Calculated properties

1. Si on Hf's site near the interface of amorphous HfO2 on amorphous SiO2, 0.3 Å into the amorphous HfO2 from interface 2, at a site bonded to 7 O: TASK (remark: one site in one model; a metastable level in HSE06; the glass itself may hold the carrier; involves a charge at which the stack's own anions bond to each other; not converged with the cell's size; the same calculation in HSE06 missed its lab check) Fermi level above the amorphous HfO2 VBM at which charge states +2 and +1 have equal formation energy 0.52 eV
2. SiO2 on the {0001} faces of 4H-SiC, C atom (bonded to 1 B at 1.66 Å and 3 Si at 1.88 to 1.98 Å; bonded to the added B; 1.3 Å into the 4H-SiC from the interface at the Si face (0001) of 4H-SiC) at a Si dangling bond (backed by three C) with B in place of the Si (charge 0; 1.2 Å into the 4H-SiC from the interface at the Si face (0001) of 4H-SiC) in a stack: HSE06 ΔSCF (remark: atoms' shifts narrowly missed their lab check; one small model of the interface) C 1s core-level shift relative to the same atom in the defect-free structure 0.33 eV
3. Ru (ruthenium) in P63/mmc, (0001) cleavage with Al replacing Ru atoms at the fracture plane, Γ_Al = 5.26 nm⁻² (1 per 3 primitive 2D cells), cell charge q = 0, cleaved between atomic planes spaced by 2.13 Å: r²SCAN+rVV10 on r²SCAN geometries (remark: not checked against measurements) ideal work of separation to form two relaxed surfaces 5.56 J m⁻²
4. gaseous WOBr2, name: dibromooxotungsten: binary-encounter-Bethe (BEB) theory on G0W0 levels//ωB97X-D3(BJ) (remark: not checked against measurements; a ground state's spin is unsure) maximum total EI cross section 14.6 Å², E(σ_max) for electron-impact ionization 68 eV
5. hydroxylated α-Al2O3(0001), with 15.3 bridging OH per nm², O atom (in CH3AlClO3; bonded to C and O; accepting an H bond from O) of the adsorbed product of the step O-AlMeCl* + O3 → O-AlCl(OOOMe)* (earlier: AlMe2Cl monomer binds at O-H and loses Me as CH4), coverage 0.73 per nm²: r²SCAN+rVV10 (remark: the product may have lower forms) oxygen–carbon bond length 1.42 Å, bonded O–O distance 1.47 Å, H···A contact length of the accepted hydrogen bond (D = O) 2.29 Å, height h above the top non-H atom of the adsorbate-free slab 2.9 Å
6. amorphous In-Ga-O with In:Ga = 1:1, Ga atom (bonded to 5 O at 1.86 to 2.13 Å), pristine, quenched model 6: HSE06 on r²SCAN geometries (remark: such values missed their lab check; a learned potential made the glass) quadrupole interaction constant C_Q of the ⁷¹Ga nucleus 12.4 MHz
7. 4H-silicon carbide, P(C)-F(C) pair, 4H polytype, charge +1, spin 1/2, on the quasi-cubic site of C and the quasi-cubic site of C, about C1 symmetry, nucleus: C with 4 Si at 1.87 to 1.89 Å, 4.98 Å from the atom with the most spin: HSE06 ¹³C hyperfine tensor eigenvalue with the smallest absolute value 25.1 MHz, A(¹³C) principal value (second largest in magnitude) 25.4 MHz, principal ¹³C hyperfine coupling constant of largest magnitude 32.2 MHz, core contribution to A_iso(¹³C) -1.93 MHz
8. amorphous Ga-Zn-O with Ga:Zn = 1:1, Zn atom (neighbours O at 1.92, 2.03 and 2.07 Å; H at 1.60 Å; nearest metal Zn at 2.56 Å; 1.6 Å from the defect) at interstitial H (charge -1; as H on metal; nearest metals Zn at 1.6 Å, Zn at 1.8 Å, Ga at 2.9 Å, Zn at 3.2 Å and Zn at 3.3 Å): r²SCAN (remark: such values missed their lab check; a learned potential made the glass; usually not the lowest form at this charge) ⁶⁷Zn NMR quadrupolar coupling parameter C_Q -23.7 MHz, electric-field-gradient (EFG) asymmetry η 0.38
9. Hf adatom on free-standing 1L 1H-WSe2 with a V_W + 3V_Se defect complex of adjacent sites, cut from the upper face, adsorbed from below: r²SCAN+rVV10 (remark: this method missed its lab check) atom height above the monolayer mid-plane -0.10 Å
10. Ti2CN in I41/amd, Na diffusion by exchange with a vacancy, alloy with ordered site occupancy, diffusing atom at a Ti lattice site, forming a pair with a missing Ti atom: optB86b-vdW on r²SCAN geometries (remark: the same calculation in r2SCAN missed its lab check) diffusion activation energy at constant vacancy concentration 4.25 eV
11. Si2CN4 (silicon carbodiimide nitride) in Aea2, Mg(C): DD-RSH-CAM (2+/3+) charge transition level above the VBM 2.63 eV, (2+/3+) charge transition level below the CBM 4.83 eV, (2-/-) charge transition level above the VBM 4.44 eV, (2-/-) charge transition level below the CBM 3.02 eV
12. InGaZnO4 (amorphous, quench rate = 3 K/ps), In atom (neighbours O at 2.09, 2.12, 2.14, 2.19, 2.21 and 2.47 Å; nearest metal Zn at 2.80 Å), pristine, quenched model 6: HSE06 ΔSCF on r²SCAN geometries (remark: not checked against measurements; a learned potential made the glass) In 3d binding energy relative to the average for indium in the defect-free film -0.29 eV
13. chlorinated m-HfO2(-111), Cl areal density 9.2 × 10¹⁴ cm⁻², ligand transfer Cl* + Al(CH3)3 → CH3* + AlCl(CH3)2, which hands CH3 to a top Hf atom (originally bonded to 4 O and 3 Cl), 1.31 nm² surface cell: rev-vdW-DF2//r²SCAN+rVV10 (remark: r2SCAN+rVV10 missed its lab check on barriers; a far lower form of the product probably exists; a lower path may exist; includes the strain of a crowded layer) reverse barrier from the adsorbed products 0.86 eV
14. a-In–Ga–Zn–O with cation ratio In:Ga:Zn = 3:1:1, O atom (bonded to 3 In and 1 Zn; 2.95 Å from the defect) at interstitial H (charge -1; as a hydroxyl; nearest metals Zn at 2.5 Å, Ga at 2.7 Å, In at 2.7 Å, Zn at 2.7 Å and In at 2.9 Å): HSE06 on r²SCAN geometries (remark: such values missed their lab check; a learned potential made the glass; it may ionize in a larger cell; metals trap two of the electrons, and in HSE06 such forms are almost never as stable as charge +1) C_Q (e²qQ/h) of ¹⁷O -2.29 MHz
15. low-cristobalite SiO2(101) carrying 4.9 single (Q³) SiOH groups per 100 Å², reaction O-SnBr3* + NH3 → O-SnBr2(NH2)* + HBr (co-reactant's ligand exchange; following O-H* + SnBr4 → O-SnBr3* + HBr; the grafted Sn is bonded to one O of the surface), 1.63 nm² supercell: transition-state theory on RPBE//r²SCAN+rVV10 (remark: r2SCAN+rVV10 missed its lab check on barriers) common logarithm of the reaction rate in s⁻¹ per open site under 1 Torr of reactant gas at 200 °C -5.7, common logarithm of the reaction rate in s⁻¹ per open site under 1 Torr of reactant gas at 300 °C -4.6, common logarithm of the reaction rate in s⁻¹ per open site under 1 Torr of reactant gas at 400 °C -3.7, log10 of the rate constant (s⁻¹) for reaction from the adsorbed state at 100 °C -2.9, log10 of the rate constant (s⁻¹) for reaction from the adsorbed state at 200 °C 0.3, log10 of the rate constant (s⁻¹) for reaction from the adsorbed state at 300 °C 2.4
16. the reaction MoO2I2* → MoO2I* + I* on Mo(321) precovered with 7.2 CO per nm², 1.11 nm² cell: harmonic transition-state theory on optB88-vdW//rev-vdW-DF2 (remark: the same calculation in rev-vdW-DF2 missed its lab check on clean surfaces' barriers; the saddle has no imaginary mode on a rigid slab; the surface itself rearranges; the layer rearranges into a higher form than its reference, and a lower one may exist; may be too fast, as any rise to the separated fragments isn't counted) log10 of the reactive sticking probability at 300 °C, assuming no blocking by the layer 0.0